Crystal  Theory  Remark  log10(k1/s⁻¹), forward step, T = 200 °C  log10(k1/s⁻¹), forward step, T = 300 °C  log10(k1/s⁻¹), forward step, T = 400 °C  log10(k_rev/s⁻¹) at 300 °C, per site at unit coverages  Base-10 logarithm of the reactive sticking coefficient at 300 °C
AlCl dissociation step on Al-terminated Ni2Al3(10-11) (AlCl(a) → Al(a) + Cl(a))  harmonic transition-state theory on RPBE//rev-vdW-DF2  the saddle has no imaginary mode on a rigid slab  5.1  6.4  7.3  5.8  0.0